First-principles data

Formula; Symmetry; Method; Hole mass (along c) [m_e]; Hole mass (along a) [m_e]; Hole mass (along b) [m_e]
Hg2TeO3; Pma2; r2SCAN+rVV10; 0.48; 0.85; 3.9